| crystal | space group | system | functional | result |
|---|---|---|---|---|
| monoclinic Hg2 Mg1 Se2 Te1 | Cm | - | r2SCAN | wavenumber of the lowest-lying optical phonon at the Brillouin zone centre (negative if imaginary) 21.97 cm^-1; lattice thermal conductivity at 300 K, averaged over x, y and z 0.814 W m-1 K-1; orientation-averaged phonon thermal conductivity at 300 K for isotopically pure material 0.818 W m-1 K-1 |
| beta-BeO | - | +2% axial strain in the [110] direction | PET-MAD-S 1.6 (machine-learned potential) | wavenumber of the lowest-lying optical phonon at the Brillouin zone centre (negative if imaginary) 182.2 cm^-1 |